{"compound": "HfTiIr4Zn2", "space_group": "P4/mmm", "system": "neutral Zn vacancy (site 1 of 2), 32-atom cell", "method": "r²SCAN", "mean outward NN displacement Δr around the defect [angstrom]": -0.039, "largest displacement magnitude among host-lattice atoms [angstrom]": 0.039}